## AlFe5Ti6 (No. 71), pressure: 8 GPa
r2SCAN results
lattice constant a: 4.147 Å
lattice constant b: 5.904 Å
lattice constant c: 12.44 Å
density: 6.472 g/cm³
mean distance to the nearest neighbour: 2.514 Å
shortest distance from Fe to its first shell of neighbours: 2.504 Å

## ordered SnZn0.5Cd0.5Te2 (No. 156), biaxial ε∥ = +2%, (0001) plane
r2SCAN+rVV10 results
lattice constant a: 4.418 Å
lattice constant c: 16.89 Å
density: 5.385 g/cm³
mean distance to the nearest neighbour: 2.788 Å
shortest distance from Te to its first shell of neighbours: 2.634 Å
longest distance from Te to its first shell of neighbours: 2.963 Å

## Ca2Pt6Si (No. 12)
PBEsol results
lattice constant a: 9.543 Å
lattice constant b: 5.531 Å
lattice constant c: 6.090 Å
density: 13.64 g/cm³
mean distance to the nearest neighbour: 2.532 Å
β of the conventional cell: 104.4 °

## Ir2Mo5VZr4 (No. 38)
r2SCAN results
lattice constant a: 8.987 Å
lattice constant b: 5.217 Å
lattice constant c: 8.986 Å
density: 10.09 g/cm³
mean distance to the nearest neighbour: 2.712 Å
shortest distance from Zr to its first shell of neighbours: 2.991 Å